DFT results

amorphous Ti35Al15N50 with one Ti atom replaced by Pd (mean over sites) was studied in RPBE on r²SCAN geometries (remark: not checked against measurements; a learned potential made the glass; some hops differ from the host atom's; only 1 site gave a value; sites were chosen for an easy hop of the host's atom), where its solute–vacancy binding energy for an adjacent Ti vacancy (positive = attraction) equals -0.21 eV and its activation energy of the vacancy hop relative to that of Ti itself (difference in barriers minus vacancy binding) equals 0.07 eV.
Within r2SCAN meta-GGA, Au on Ti's site in amorphous Ti42C17N41 (mean over sites) (remark: not checked against measurements; a learned potential made the glass; some hops differ from the host atom's; some hops don't start from their lowest state; only 2 sites gave a value; sites were chosen for an easy hop of the host's atom) is found to have a solute–vacancy binding energy for an adjacent Ti vacancy (positive = attraction) of 0.04 eV.
Within PBEsol on r²SCAN geometries, amorphous Ti42Si8N50 with one Ti atom replaced by Li (mean over sites) (remark: not checked against measurements; a learned potential made the glass; some hops differ from the host atom's; only 2 sites gave a value; sites were chosen for an easy hop of the host's atom) is found to have a solute–vacancy binding energy for an adjacent Ti vacancy (positive = attraction) of 0.35 eV and an activation energy of the vacancy hop relative to that of Ti itself (difference in barriers minus vacancy binding) of -1.28 eV.